| crystal | symmetry | functional | calculated band gap [eV] |
|---|---|---|---|
| tetragonal Nb4B (niobium boride) | P42/mnm, tetragonal | r²SCAN | 0.00 |